Calculated properties

DFT (LDA) run on Zr5Ge4 (space group P63/mcm) finished: density = 7.61 g/cm³, energy above competing phases = 26 meV/atom, states at Fermi level = 0.43 per eV per atom
DFT-r2SCAN run on cubic NaTaO3 (space group Pm-3m) finished: density = 6.82 g/cm³, energy above competing phases = 26 meV/atom, cohesive energy = 6.36 eV/atom [measured: NaTaO3 (Pnma): density = 7.127 g/cm³ (single crystal)]
DFT-r2SCAN run on MgIn2N2 (space group P63/mmc) finished: density = 6.45 g/cm³, energy above competing phases = 9 meV/atom, cohesive energy = 3.57 eV/atom
DFT-r2SCAN run on In20Sn3N24 (space group P31m) finished: density = 6.68 g/cm³, energy above competing phases = 64 meV/atom, cohesive energy = 3.70 eV/atom
DFT-r2SCAN run on Ge2SiO6 (space group P21/c) finished: density = 5.66 g/cm³, cohesive energy = 5.43 eV/atom
DFT-PBEsol run on C54 TiSi2 (space group Fddd) finished: density = 4.18 g/cm³, energy above competing phases = -102 meV/atom, states at Fermi level = 0.37 per eV per atom [measured: density = 4150 kg/m³ (orthorhombic)]
DFT-r2SCAN run on A15 V3Sb finished: density = 7.72 g/cm³, energy above competing phases = -64 meV/atom, cohesive energy = 4.39 eV/atom, states at Fermi level = 0.42 per eV per atom
DFT-r2SCAN run on ScTaW2C4 (space group Pnnm) finished: density = 12.28 g/cm³, energy above competing phases = 34 meV/atom, cohesive energy = 7.77 eV/atom, states at Fermi level = 0.10 per eV per atom